{"formula": "amorphous In-Ga-Zn oxide (In:Ga:Zn = 2:2:1)", "case": "Ga atom (bonded to 4 O; 2.92 Å from the defect) at interstitial H (charge -1; as a hydroxyl; nearest metals Ga at 2.3 Å, In at 2.7 Å, Ga at 2.9 Å, In at 2.9 Å and Ga at 2.9 Å)", "xc": "LAK on r2SCAN geometries", "remark": "such values missed their lab check; a learned potential made the glass; metals trap two of the electrons, and in HSE06 such forms are almost never as stable as charge +1", "⁷¹Ga quadrupole coupling C_Q (eQV_zz/h) [MHz]": 12.5}
{"formula": "amorphous form of InGaZnO4", "case": "Ga atom (bonded to 4 O; 3.20 Å from the defect) at an O vacancy holding one H (charge +1; as H on metal; the missing O was bonded to 1 Ga and 2 Zn; nearest metals Ga at 1.7 Å, Zn at 2.2 Å, Zn at 2.3 Å, Ga at 3.2 Å and Ga at 3.4 Å)", "xc": "r2SCAN", "remark": "such values missed their lab check; a learned potential made the glass", "⁷¹Ga quadrupole coupling C_Q (eQV_zz/h) [MHz]": -27.2, "electric-field-gradient (EFG) asymmetry η": 0.17}
{"formula": "a-InGaO (In:Ga = 3:1)", "case": "Ga atom (bonded to 4 O; 2.30 Å from the defect) at interstitial H (charge +1; as a hydroxyl; nearest metals Ga at 2.3 Å, In at 2.6 Å, In at 2.8 Å, In at 3.0 Å and In at 3.0 Å)", "xc": "LAK on r2SCAN geometries", "remark": "such values missed their lab check; a learned potential made the glass", "⁷¹Ga quadrupole coupling C_Q (eQV_zz/h) [MHz]": 26.4}
{"formula": "a-In–Ga–Zn–O with cation ratio In:Ga:Zn = 1:3:2", "case": "Ga atom (bonded to 4 O; 3.05 Å from the defect) at interstitial H (charge -1; as a hydroxyl; nearest metals Ga at 2.4 Å, In at 2.7 Å, In at 2.8 Å, Ga at 3.1 Å and Zn at 3.4 Å)", "xc": "LAK on r2SCAN geometries", "remark": "such values missed their lab check; a learned potential made the glass; metals trap two of the electrons, and in HSE06 such forms are almost never as stable as charge +1", "⁷¹Ga quadrupole coupling C_Q (eQV_zz/h) [MHz]": 10.9}
{"formula": "a-GaZnO (Ga:Zn = 1:2)", "case": "Ga atom (bonded to 4 O; 2.28 Å from the defect) at interstitial H (charge -1; as a hydroxyl; nearest metals Ga at 2.3 Å, Ga at 2.5 Å, Ga at 2.6 Å, Zn at 3.1 Å and Zn at 3.1 Å)", "xc": "LAK on r2SCAN geometries", "remark": "such values missed their lab check; a learned potential made the glass; metals trap two of the electrons, and in HSE06 such forms are almost never as stable as charge +1", "⁷¹Ga quadrupole coupling C_Q (eQV_zz/h) [MHz]": -13.8}
{"formula": "amorphous In-Ga-Zn oxide (In:Ga:Zn = 2:1:1)", "case": "Ga atom (bonded to 4 O at 1.82 to 1.89 Å), defect-free, quenched sample 4", "xc": "LAK on r2SCAN geometries", "remark": "such values missed their lab check; a learned potential made the glass", "⁷¹Ga quadrupole coupling C_Q (eQV_zz/h) [MHz]": 8.6}
{"formula": "a-In–Ga–Zn–O with cation ratio In:Ga:Zn = 3:1:1", "case": "Ga atom (bonded to 4 O; 3.13 Å from the defect) at interstitial H (charge +1; as a hydroxyl; nearest metals Zn at 2.4 Å, Zn at 2.4 Å, In at 2.6 Å, Zn at 2.8 Å and Zn at 2.9 Å)", "xc": "HSE06 on r2SCAN geometries", "remark": "such values missed their lab check; a learned potential made the glass", "⁷¹Ga quadrupole coupling C_Q (eQV_zz/h) [MHz]": 16.1}
{"formula": "a-In–Ga–Zn–O with cation ratio In:Ga:Zn = 2:3:1", "case": "Ga atom (bonded to 4 O; 2.61 Å from the defect) at interstitial H (charge +1; as a hydroxyl; nearest metals Ga at 2.4 Å, In at 2.4 Å, Zn at 2.5 Å, Ga at 2.6 Å and Ga at 2.9 Å)", "xc": "LAK on r2SCAN geometries", "remark": "such values missed their lab check; a learned potential made the glass; the sign means little, as η is near 1", "⁷¹Ga quadrupole coupling C_Q (eQV_zz/h) [MHz]": 14.3}
{"formula": "amorphous Ga2O3", "case": "Ga atom (bonded to 5 O at 1.87 to 2.16 Å), defect-free, quenched sample 1", "xc": "r2SCAN", "remark": "such values missed their lab check; a learned potential made the glass; the sign means little, as η is near 1", "⁷¹Ga quadrupole coupling C_Q (eQV_zz/h) [MHz]": 17.4, "electric-field-gradient (EFG) asymmetry η": 0.95}
{"formula": "a-GaZnO (Ga:Zn = 5:1)", "case": "Ga atom (bonded to 4 O at 1.83 to 1.90 Å), quenched sample no. 1, free of defects", "xc": "HSE06 on r2SCAN geometries", "remark": "such values missed their lab check; a learned potential made the glass", "⁷¹Ga quadrupole coupling C_Q (eQV_zz/h) [MHz]": 18.1}
{"formula": "a-In–Ga–Zn–O with cation ratio In:Ga:Zn = 4:2:3", "case": "Ga atom (bonded to 4 O at 1.78 to 1.92 Å), quenched sample no. 4, free of defects", "xc": "HSE06 on r2SCAN geometries", "remark": "such values missed their lab check; a learned potential made the glass", "⁷¹Ga quadrupole coupling C_Q (eQV_zz/h) [MHz]": -26.4}
{"formula": "a-GaZnO (Ga:Zn = 1:1)", "case": "Ga atom (bonded to 4 O; 3.99 Å from the defect) at interstitial H (charge +1; as a hydroxyl; nearest metals Zn at 2.3 Å, Zn at 2.4 Å, Zn at 2.5 Å, Zn at 2.8 Å and Zn at 3.2 Å)", "xc": "HSE06 on r2SCAN geometries", "remark": "such values missed their lab check; a learned potential made the glass", "⁷¹Ga quadrupole coupling C_Q (eQV_zz/h) [MHz]": -21.3}
{"formula": "a-In–Ga–Zn–O with cation ratio In:Ga:Zn = 3:1:2", "case": "Ga atom (bonded to 4 O and 1 H; to 5 O without the defect; 1.91 Å from the defect) at an O vacancy holding one H (charge -1; as H on metal; the missing O was bonded to 2 In, 1 Ga and 1 Zn; nearest metals Zn at 1.9 Å, Ga at 2.0 Å, In at 2.1 Å, In at 2.4 Å and Ga at 3.4 Å)", "xc": "r2SCAN", "remark": "such values missed their lab check; a learned potential made the glass; it may ionize in a larger cell; metals trap two of the electrons, and in HSE06 such forms are almost never as stable as charge +1", "⁷¹Ga quadrupole coupling C_Q (eQV_zz/h) [MHz]": 9.6, "electric-field-gradient (EFG) asymmetry η": 0.88}
{"formula": "amorphous In-Ga-Zn oxide (In:Ga:Zn = 2:1:3)", "case": "Ga atom (bonded to 5 O; 3.82 Å from the defect) at interstitial H (charge -1; as H on metal; nearest metals In at 1.8 Å, In at 2.5 Å, In at 2.9 Å, In at 3.2 Å and Zn at 3.3 Å)", "xc": "LAK on r2SCAN geometries", "remark": "such values missed their lab check; a learned potential made the glass; usually not the lowest form at this charge", "⁷¹Ga quadrupole coupling C_Q (eQV_zz/h) [MHz]": 20.7}
{"formula": "a-GaZnO (Ga:Zn = 1:5)", "case": "Ga atom (neighbours O at 1.83, 1.83 and 1.87 Å; H at 1.61 Å; nearest metal Zn at 2.89 Å; 1.61 Å from the defect) at interstitial H (charge -1; as H on metal; nearest metals Ga at 1.6 Å, Zn at 2.0 Å, Zn at 2.8 Å, Zn at 2.9 Å and Zn at 3.1 Å)", "xc": "r2SCAN", "remark": "such values missed their lab check; a learned potential made the glass; usually not the lowest form at this charge; includes a lasting rearrangement of the glass", "⁷¹Ga quadrupole coupling C_Q (eQV_zz/h) [MHz]": 11.4, "electric-field-gradient (EFG) asymmetry η": 0.55}
{"formula": "a-In–Ga–Zn–O with cation ratio In:Ga:Zn = 1:2:1", "case": "Ga atom (with a share of the trapped electrons; neighbours O at 1.84, 1.86 and 1.89 Å; nearest metal In at 2.67 Å; 4.7 Å from the defect) at interstitial H (charge -1; as a hydroxyl; nearest metals Ga at 2.4 Å, In at 2.5 Å, Ga at 3.0 Å, In at 3.3 Å and Ga at 3.3 Å)", "xc": "HSE06 on r2SCAN geometries", "remark": "such values missed their lab check; a learned potential made the glass; metals trap two of the electrons, and in HSE06 such forms are almost never as stable as charge +1; includes a lasting rearrangement of the glass", "⁷¹Ga quadrupole coupling C_Q (eQV_zz/h) [MHz]": -8.4, "electric-field-gradient (EFG) asymmetry η": 0.57}
{"formula": "a-InGaO (In:Ga = 1:2)", "case": "Ga atom (neighbours O at 1.83, 1.87 and 1.88 Å; H at 1.59 Å; nearest metal In at 2.86 Å; 1.59 Å from the defect) at an O vacancy holding two H (charge +2; as one H on metal and a hydroxyl; the missing O was bonded to 1 In and 2 Ga; nearest metals Ga at 1.8 Å, In at 2.1 Å, Ga at 2.2 Å, In at 3.3 Å and Ga at 3.6 Å)", "xc": "LAK on r2SCAN geometries", "remark": "such values missed their lab check; a learned potential made the glass; the structure isn't a minimum in HSE06", "⁷¹Ga quadrupole coupling C_Q (eQV_zz/h) [MHz]": -19.6, "electric-field-gradient (EFG) asymmetry η": 0.43}
{"formula": "a-In–Ga–Zn–O with cation ratio In:Ga:Zn = 1:1:4", "case": "Ga atom (bonded to 4 O; 3.67 Å from the defect) at an O vacancy (charge +2; the missing O was bonded to 2 In and 2 Zn; nearest metals Zn at 2.4 Å, In at 2.4 Å, In at 2.4 Å, Zn at 2.9 Å and Zn at 3.4 Å)", "xc": "r2SCAN", "remark": "such values missed their lab check; a learned potential made the glass", "⁷¹Ga quadrupole coupling C_Q (eQV_zz/h) [MHz]": 14.8, "electric-field-gradient (EFG) asymmetry η": 0.46}
{"formula": "a-GaZnO (Ga:Zn = 2:1)", "case": "Ga atom (bonded to 4 O; 3.02 Å from the defect) at an O vacancy (charge 0; the missing O was bonded to 1 Ga and 2 Zn; nearest metals Zn at 1.3 Å, Ga at 1.8 Å, Zn at 2.8 Å, Ga at 3.0 Å and Zn at 3.1 Å)", "xc": "r2SCAN", "remark": "such values missed their lab check; a learned potential made the glass; includes a lasting rearrangement of the glass", "⁷¹Ga quadrupole coupling C_Q (eQV_zz/h) [MHz]": 20.0, "electric-field-gradient (EFG) asymmetry η": 0.77}
{"formula": "a-In–Ga–Zn–O with cation ratio In:Ga:Zn = 5:1:3", "case": "Ga atom (bonded to 4 O; 3.72 Å from the defect) at an O vacancy holding one H (charge -1; as H on metal; the missing O was bonded to 2 In, 1 Ga and 1 Zn; nearest metals Ga at 2.0 Å, In at 2.2 Å, In at 2.2 Å, Zn at 2.3 Å and In at 3.4 Å)", "xc": "LAK on r2SCAN geometries", "remark": "such values missed their lab check; a learned potential made the glass; it may ionize in a larger cell; metals trap two of the electrons, and in HSE06 such forms are almost never as stable as charge +1", "⁷¹Ga quadrupole coupling C_Q (eQV_zz/h) [MHz]": 13.0}